When diffusion of the interstitial H along the coincidence interface of Si-terminated CoSi2(111) with N-terminated wurtzite AlN(000-1) (near-coincidence 9:13 cell, rotated through 13.9°, AlN layer under 0.7% and 0.7% in-plane strain) is calculated with RPBE (remark: the same calculation in r2SCAN missed its lab check; an idealized interface), the defect segregation energy, E_seg, from the CoSi2 bulk to the boundary (negative for attraction) is -0.86 eV.